Calculated properties

Within LDA, oxygen-deficient antipolar Pbca Hf0.5Zr0.5O2 with cation fractions of 6.25% Al and 6.25% Ga compensated by vacancies at 3.12% of the oxygen positions (stress-free, one quasi-random Hf14Zr14Al2Ga2O62 cell) (remark: not checked against measurements) is found to have a min(apc, bpc, cpc) of 4.968 Å, an intermediate pseudocubic lattice parameter of 4.995 Å and a max(apc, bpc, cpc) of 5.125 Å. Within r²SCAN, Ce-substituted Hf0.5Zr0.5O2 with the tetragonal P42/nmc structure and an Ce cation fraction of 12.5% (clamped to the polar phase's (111) plane at -2% biaxial strain, in its own lowest orientation, one quasi-random Hf14Zr14Ce4O64 cell) (remark: not checked against measurements; the tetragonal cell is distorted, and is tetragonal only on average) is found to have a min(apc, bpc, cpc) of 5.145 Å, an intermediate pseudocubic lattice parameter of 5.155 Å and a max(apc, bpc, cpc) of 5.300 Å. monoclinic P21/c Hf0.5Zr0.5O2 doped with 37.5% Ti on the cation sites (stress-free, one quasi-random Ti12Hf10Zr10O64 cell) was studied in PBEsol (remark: not checked against measurements), where its min(apc, bpc, cpc) equals 4.996 Å, its intermediate pseudocubic lattice parameter equals 5.079 Å and its max(apc, bpc, cpc) equals 5.211 Å. Within LDA, (Lu, Ta)-codoped t-Hf0.5Zr0.5O2 (P42/nmc) with dopants on 12.5% and 12.5% of cation sites, respectively (stress-free, one quasi-random Hf12Zr12Lu4Ta4O64 cell) (remark: not checked against measurements) is found to have a min(apc, bpc, cpc) of 5.033 Å, an intermediate pseudocubic lattice parameter of 5.046 Å and a max(apc, bpc, cpc) of 5.104 Å.